Calculated properties

crystal, space group, system, theory, result, measured
Pt2SSe3, Pm, "Sb substituting for Pt (next to 2 S and 4 Se), 25% Sb", r2SCAN+D3(BJ), lattice constant a 5.490 Å; lattice constant b 3.703 Å; lattice constant c 6.396 Å; mean distance from the doped site to its 6 nearest neighbours 2.661 Å; change in volume per atom 6.029 %, -
C11b Cr2Al, I4/mmm, -, DFT (PBE), lattice constant a 2.957 Å; lattice constant c 8.649 Å, "a = 3.005, c = 8.648 Å (C11b)"